According to r²SCAN, LaGdO2 (R-3m, No. 166) has a calculated energy band gap of 0.00 eV. At the r²SCAN+rVV10 level, GdV2O4 (Pnma, No. 62) shows a calculated energy band gap of 0.17 eV. According to r²SCAN, Ca2YBiO6 (P21/c, No. 14) has a density of 5.71 g/cm^3, an energy relative to the most stable decomposition products of -10 meV atom⁻¹ and a crystal binding energy relative to isolated atoms of 5.43 eV atom⁻¹. At the r²SCAN level, LaBiO3 (R3c, No. 161) shows a minimum principal piezoelectric strain coefficient for a field along the polar axis of -4.5 pC/N, a k²_max (thickness-shear mode) of 53.8 %, a max. clamped-film piezoelectric constant e31,f of 3.03 C/m² and a (e31,f²/ε)_max of 30.7 GPa. According to r²SCAN, the (110) surface of PtIn (C2/m) has an electron work function of 4.34 eV. At the HSE level, monoclinic distrontium silicate shows a minimum vertical separation between the two lowest conduction bands near the CBM (HSE06, up to 5 eV) of 1.03 eV. At the r²SCAN+rVV10 level, La2SnSe (I41/amd, No. 141) shows a density of 6.17 g/cm^3, an energy relative to the most stable decomposition products of 11 meV atom⁻¹, a crystal binding energy relative to isolated atoms of 5.24 eV atom⁻¹ and a DOS(EF) of 0.22 per eV per atom. At the r²SCAN+D4 level, LiH2SeI (Pmma, No. 51) shows a density of 3.39 g/cm^3 and an energy relative to the most stable decomposition products of 26 meV atom⁻¹.